Simulation summary

MgRuB (Cmcm) by DFT (r2SCAN) -> PDOS(E_F) of ruthenium 4d orbitals per eV per atom of Ru 0.42, PDOS(E_F) of boron 2p orbitals per eV per atom of B 0.25
ScMgB4 (P6/mmm) by DFT (r2SCAN) -> PDOS(E_F) of scandium 3d orbitals per eV per atom of Sc 0.33, PDOS(E_F) of boron 2p orbitals per eV per atom of B 0.14
MgIrSn3 (C2/m) by DFT (r2SCAN) -> PDOS(E_F) of iridium 5d orbitals per eV per atom of Ir 0.27, PDOS(E_F) of tin 5s orbitals per eV per atom of Sn 0.043, PDOS(E_F) of tin 5p orbitals per eV per atom of Sn 0.34
TiFeRh4Zn2 (P4/mmm) by DFT (r2SCAN) -> PDOS(E_F) of titanium 3d orbitals per eV per atom of Ti 0.25, PDOS(E_F) of iron 3d orbitals per eV per atom of Fe 0.14, PDOS(E_F) of rhodium 4d orbitals per eV per atom of Rh 0.15, PDOS(E_F) of zinc 3d orbitals per eV per atom of Zn 0.007
Cr3GaN (P-4m2) by DFT (r2SCAN) -> PDOS(E_F) of chromium 3d orbitals per eV per atom of Cr 0.62, PDOS(E_F) of gallium 4s orbitals per eV per atom of Ga 0.044, PDOS(E_F) of gallium 4p orbitals per eV per atom of Ga 0.26, PDOS(E_F) of nitrogen 2p orbitals per eV per atom of N 0.072
LaScIr (P4/nmm) by DFT (r2SCAN) -> PDOS(E_F) of lanthanum 5d orbitals per eV per atom of La 1.39, PDOS(E_F) of lanthanum 4f orbitals per eV per atom of La 0.080, PDOS(E_F) of scandium 3d orbitals per eV per atom of Sc 0.91, PDOS(E_F) of iridium 5d orbitals per eV per atom of Ir 0.30
V3MoRu (C2/m) by DFT (r2SCAN) -> PDOS(E_F) of vanadium 3d orbitals per eV per atom of V 0.60, PDOS(E_F) of molybdenum 4d orbitals per eV per atom of Mo 0.27, PDOS(E_F) of ruthenium 4d orbitals per eV per atom of Ru 0.25
CuAgZn2 (I-4m2) by DFT (r2SCAN) -> PDOS(E_F) of copper 3d orbitals per eV per atom of Cu 0.057, PDOS(E_F) of silver 4d orbitals per eV per atom of Ag 0.031, PDOS(E_F) of zinc 3d orbitals per eV per atom of Zn 0.005
Sr3Pd4Ga2 (C2/m) by DFT (r2SCAN) -> PDOS(E_F) of strontium 4d orbitals per eV per atom of Sr 0.37, PDOS(E_F) of palladium 4d orbitals per eV per atom of Pd 0.20, PDOS(E_F) of gallium 4s orbitals per eV per atom of Ga 0.067, PDOS(E_F) of gallium 4p orbitals per eV per atom of Ga 0.71
HfNbMn2 (I4/mmm) by DFT (r2SCAN) -> PDOS(E_F) of hafnium 5d orbitals per eV per atom of Hf 0.47, PDOS(E_F) of niobium 4d orbitals per eV per atom of Nb 0.70, PDOS(E_F) of manganese 3d orbitals per eV per atom of Mn 0.25
Ba2IrZn3Sn4 (P-4m2) by DFT (r2SCAN) -> PDOS(E_F) of barium 5d orbitals per eV per atom of Ba 0.54, PDOS(E_F) of iridium 5d orbitals per eV per atom of Ir 1.09, PDOS(E_F) of zinc 3d orbitals per eV per atom of Zn 0.012, PDOS(E_F) of tin 5s orbitals per eV per atom of Sn 0.076, PDOS(E_F) of tin 5p orbitals per eV per atom of Sn 0.48
Th2IrI2 (C2/m) by r2SCAN+rVV10 -> PDOS(E_F) of thorium 6d orbitals per eV per atom of Th 0.81, PDOS(E_F) of thorium 5f orbitals per eV per atom of Th 0.21, PDOS(E_F) of iridium 5d orbitals per eV per atom of Ir 0.058, PDOS(E_F) of iodine 5p orbitals per eV per atom of I 0.058
YAu3Zn2 (P63/mmc) by DFT (r2SCAN) -> PDOS(E_F) of yttrium 4d orbitals per eV per atom of Y 0.69, PDOS(E_F) of gold 5d orbitals per eV per atom of Au 0.065, PDOS(E_F) of zinc 3d orbitals per eV per atom of Zn 0.006
Ca2Rh5GaGe2 (P4/mbm) by DFT (r2SCAN) -> PDOS(E_F) of calcium 3d orbitals per eV per atom of Ca 0.13, PDOS(E_F) of rhodium 4d orbitals per eV per atom of Rh 0.41, PDOS(E_F) of gallium 4s orbitals per eV per atom of Ga 0.018, PDOS(E_F) of gallium 4p orbitals per eV per atom of Ga 0.31, PDOS(E_F) of germanium 4s orbitals per eV per atom of Ge 0.023, PDOS(E_F) of germanium 4p orbitals per eV per atom of Ge 0.18
Y3ScCu4 (P4/mmm) by DFT (r2SCAN) -> PDOS(E_F) of yttrium 4d orbitals per eV per atom of Y 0.71, PDOS(E_F) of scandium 3d orbitals per eV per atom of Sc 0.81, PDOS(E_F) of copper 3d orbitals per eV per atom of Cu 0.092
Ni3Al2 (P63/mmc) by DFT (r2SCAN) -> PDOS(E_F) of nickel 3d orbitals per eV per atom of Ni 0.25, PDOS(E_F) of aluminum 3p orbitals per eV per atom of Al 0.11
Sc6C2AsSe3 (C2/m) by DFT (r2SCAN) -> PDOS(E_F) of scandium 3d orbitals per eV per atom of Sc 0.38, PDOS(E_F) of carbon 2p orbitals per eV per atom of C 0.032, PDOS(E_F) of arsenic 4s orbitals per eV per atom of As 0.002, PDOS(E_F) of arsenic 4p orbitals per eV per atom of As 0.055, PDOS(E_F) of selenium 4p orbitals per eV per atom of Se 0.037
ScHfFeRh (P4mm) by DFT (r2SCAN) -> PDOS(E_F) of scandium 3d orbitals per eV per atom of Sc 0.14, PDOS(E_F) of hafnium 5d orbitals per eV per atom of Hf 0.15, PDOS(E_F) of iron 3d orbitals per eV per atom of Fe 0.37, PDOS(E_F) of rhodium 4d orbitals per eV per atom of Rh 0.18
Ni12ZnIn3 (P4/mmm) by DFT (r2SCAN) -> PDOS(E_F) of nickel 3d orbitals per eV per atom of Ni 0.68, PDOS(E_F) of zinc 3d orbitals per eV per atom of Zn 0.019, PDOS(E_F) of indium 5s orbitals per eV per atom of In 0.11, PDOS(E_F) of indium 5p orbitals per eV per atom of In 0.15
La2ZnO2 (I4/mmm) by DFT (r2SCAN) -> PDOS(E_F) of lanthanum 5d orbitals per eV per atom of La 0.61, PDOS(E_F) of lanthanum 4f orbitals per eV per atom of La 0.14, PDOS(E_F) of zinc 3d orbitals per eV per atom of Zn 0.003, PDOS(E_F) of oxygen 2p orbitals per eV per atom of O 0.085
Cu2MgSbS4 (I-42m) by DFT (r2SCAN) -> PDOS(E_F) of copper 3d orbitals per eV per atom of Cu 0.30, PDOS(E_F) of antimony 5s orbitals per eV per atom of Sb 0.52, PDOS(E_F) of antimony 5p orbitals per eV per atom of Sb 0.037, PDOS(E_F) of sulfur 3p orbitals per eV per atom of S 0.52
Ca3Y3MnSe8 (R-3m) by r2SCAN+rVV10 -> PDOS(E_F) of calcium 3d orbitals per eV per atom of Ca 0.25, PDOS(E_F) of yttrium 4d orbitals per eV per atom of Y 0.62, PDOS(E_F) of manganese 3d orbitals per eV per atom of Mn 0.055, PDOS(E_F) of selenium 4p orbitals per eV per atom of Se 0.025
Ba3Ta4MoO15 (P4/mbm) by r2SCAN+U -> PDOS(E_F) of barium 5d orbitals per eV per atom of Ba 0.003, PDOS(E_F) of tantalum 5d orbitals per eV per atom of Ta 0.006, PDOS(E_F) of molybdenum 4d orbitals per eV per atom of Mo 0.31, PDOS(E_F) of oxygen 2p orbitals per eV per atom of O 0.013
La4Pt6O19 (I23) by DFT (r2SCAN) -> PDOS(E_F) of lanthanum 5d orbitals per eV per atom of La 0.051, PDOS(E_F) of lanthanum 4f orbitals per eV per atom of La 0.010, PDOS(E_F) of platinum 5d orbitals per eV per atom of Pt 0.70, PDOS(E_F) of oxygen 2p orbitals per eV per atom of O 0.25